DFT results

With r2SCAN meta-GGA, we obtain for NiFeSb in R3m a highest spin magnetic moment among all atomic sites of 3.294 μ_B. Calculations on Sn3SiGe in Pm with r2SCAN meta-GGA yield a calculated band gap E_g of 0.0 eV. With DFT (PBEsol), we obtain for the InAlN₂(112̄0) surface in R3̄m (4.6 Å thick film) an average nearest-neighbour interatomic distance of 2.078 Å, a slab thickness between the outermost nuclei of 3.400 Å and a minimum interatomic distance of 1.985 Å. Calculations on Cs2Ag2I3Cl3 in Fmm2 with HSE06 hybrid DFT yield a calculated band gap E_g of 0.5 eV. With optB86b-vdW, we obtain for the TiPtSi₂(010) surface in Pmc2₁ (6.6 Å thick film) (remark: doubtful) a DOS near E_F (about ±0.2 eV) of 0.460 states/eV per atom. Calculations on the (001) surface of reidite (ZrSiO4) in I41/a (5.2 Å film) with DFT (PBEsol) yield an ionization potential of 7.4 eV. Calculations on a neutral As vacancy defect in SC16 AlAs (Al-rich limit, 32-atom supercell) with r2SCAN meta-GGA (remark: doubtful: it includes the strain energy of another functional's geometry) yield a defect formation energy of 2.6 eV. Calculations on a sheet of 1T-HfSe2 in P-3m1 (1 layer) with HSE06@PBE yield an ionization potential of 5.9 eV. Calculations on epsilon-Bi₂O₃ with HSE06@PBE yield a calculated band gap E_g of 3.3 eV. As measured, Bi2O3 (P21/c) has a band gap of 2.8 eV (approximate). With B3LYP, we obtain for SrCaSn₂O₆ in Fm3̄m (remark: doubtful: it includes the strain energy of another functional's geometry) an enthalpy of mixing ΔH_mix from the Pm3̄m end members CaSnO₃ and SrSnO₃ of 1.671 meV/atom. With rVV10, we obtain for W₂Ta₂S₃Se₅ in P3m1 a V/N of 21 Å3/atom. Calculations on neutral N at an interstitial site in fcc Ru (supercell size: 27 atoms, reference: pure elements) with DFT (PBEsol) yield a defect formation energy of 0.3 eV.